{"formula": "bare a-Al2O3", "case": "surface Al atom (bonded to 5 O; 3.0 Å below the adsorbate-free surface's top heavy atom) beside reacted InMe3 (split into C2H6In (on O) and CH3 (on Al)), adsorbate coverage of 0.90 per nm²", "xc": "r²SCAN+rVV10", "remark": "one small patch, and a learned potential made the glass; other products may be lower", "minimum Al–O bond length [Å]": 1.77, "largest bonded Al–O distance [Å]": 2.10}